Calculated properties

| Formula | Space group | Case | Functional | Remark | Result | observed |
|---|---|---|---|---|---|---|
| rhombohedral BiFeO3 | R3c | +1.8% shear strain between [1-100] and [11-20] | r2SCAN0 | - | net magnetic moment μ 0.0 Bohr magnetons per atom | BiFeO3 (perovskite): saturation moment per atom 0.01 μB (in a saturating field, 5 K, weak ferromagnetism of canted antiferromagnet, epitaxial film, SQUID magnetometry) |
| AgGaP2Se6 | P-31c | +1% biaxial strain in the (0001) plane | rev-vdW-DF2 | doubtful: the gap is so narrow that the bands may be inverted | orientationally averaged effective hole mass (harmonic average) 1.041 mₑ | - |
| HfCl4 (hafnium tetrachloride) | P2/c | -1% biaxial strain parallel to (001) | SCAN | - | average electron effective mass 2.50 mₑ | - |
| PbZnAg2Ba | Imm2 | - | r2SCAN meta-GGA | - | average volume per atom 26 A^3/atom | - |
| GaNiTlF6 | P312 | - | r2SCAN meta-GGA | - | C33 53.55 GPa; C44 15.37 GPa; largest local spin magnetic moment μ_spin 1.757 μB; Poisson's ratio from the Hill-averaged bulk and shear moduli 0.337; longitudinal sound velocity vl (polycrystalline) 3.718 km s⁻¹; S-wave velocity of the polycrystalline material 1.842 km s⁻¹ | - |
| AlB2P3 | P63mc | - | sX-LDA | - | calculated electronic band gap 0.5 eV | - |
| Pb2FeTaO6 (lead iron tantalate) | Pmm2 | - | MACE-MPA-0 (machine-learned potential) | not the ground state | frequency of the lowest Γ-point optical mode (negative values denote imaginary frequencies) -32.54 cm^-1 | - |
| Rn | Fm-3m | - | r2SCAN+D3(BJ) | doubtful | orientationally averaged effective hole mass (harmonic average) 1.165 mₑ | - |